* Ag2ZnSiS4 in Pc, -2% uniaxial strain along [001]: DFT-r2SCAN lowest optical phonon at the zone centre (negative if imaginary) 34.19 cm⁻¹